At the ωB97M-V//r2SCAN+rVV10 level, the reaction O-H* + InCp → O-In* + CpH (InCp = (cyclopentadienyl)indium) on a-HfO2 with a surface OH coverage of 6.7 per nm² (1.19 nm² supercell) (remark: r2SCAN+rVV10 missed its lab check on barriers; one patch of a glass that a learned potential made) shows an activation barrier relative to the adsorbed state of 1.12 eV and a ΔETS (vs. separated reactants) of 0.16 eV.